Computed values

TiTaAlC (P-6m2) by PET-OMAD-S (machine-learned potential) → V/N 13.8 Å³/atom
L21 GaNi2Hf, constrained to the TiNi2Ga lattice by HSE06 (remark: doubtful: the cells may be in different spin or electronic states, so their differences needn't come from the stated change) → electronic density of states near the Fermi level (within about 0.2 eV) 0.435 states/eV per atom
BiCa3BrCl2 (P4/mmm, no. 123) by rVV10 → wavenumber of the lowest-lying optical phonon at the Brillouin zone centre (negative if imaginary) -30.93 cm⁻¹
AlGaY3Sb5 (R3m, no. 160) by r2SCAN+SOC (remark: doubtful: it includes the strain energy of another functional's geometry) → ΔE_f -0.51 eV atom⁻¹
BAl3P3Sb (Pmm2) by PBEsol → wavenumber of the lowest-lying optical phonon at the Brillouin zone centre (negative if imaginary) 54.40 cm⁻¹
CdRb2F2Br2 (I4/mmm, no. 139), constrained to the Rb2CdF2Cl2 lattice by B3LYP+SOC (remark: without LO-TO splitting) → top zone-centre optical mode 276 cm⁻¹
Pb2Mg4BaSi (P4/mmm, no. 123) by PET-MAD-S 1.6 (machine-learned potential) → ΔE_f -0.36 eV atom⁻¹
Mg2Ge2PBiAs2 (C2) by MS2 (remark: doubtful: it includes the strain energy of another functional's geometry) → enthalpy of mixing ΔH_mix from the C2 end members Mg2Ge2PAs3 and Mg2Ge2PBi3 14.45 meV/atom
AuAgTa10 (C2/m, no. 12) by r2SCAN → electronic density of states near the Fermi level (within about 0.4 eV) 0.912 states/eV per atom
In2BP3 (I-4m2, no. 119) by r2SCAN (remark: doubtful) → electron band mass 0.26 m_e
HfCu2BaSe4 (I222, no. 23) by r2SCAN → lattice parameter along the a axis 6.415 Å, lattice constant b 7.863 Å, unit cell dimension c 8.623 Å, theoretical density 5.794 g/cm^3, ⟨d_NN⟩ 2.471 Å
ThTeF2 (Pmmn, no. 59) by Hartree-Fock → wavenumber of the lowest-lying optical phonon at the Brillouin zone centre (negative if imaginary) 63.52 cm⁻¹
Cu2InNi (I-4m2, no. 119) by PBEsol → intrinsic resistivity at 300 K 5.9 μΩ cm
RbHSe (P-1, no. 2) by r2SCAN → V/N 29.4 Å³/atom
Cd2Zn2OTe3 (C2, no. 5) by MACE-MPA-0 (machine-learned potential) → VRH shear modulus G 17.34 GPa, Young's modulus (Voigt–Reuss–Hill average) 46.47 GPa, Poisson's ratio (Hill) 0.340, longitudinal wave velocity of the polycrystalline aggregate 3.499 km s⁻¹, speed of sound (shear waves, polycrystal) 1.722 km s⁻¹, Debye temperature from elastic constants 192.4 K
Sc2HfCu2 (P-3m1) by PBEsol (remark: doubtful: two programs disagree under PBEsol) → bulk resistivity × MFP, directional mean 17.22 10⁻¹⁶ Ω m², ab-plane ρ × λ 16.16 10⁻¹⁶ Ω m²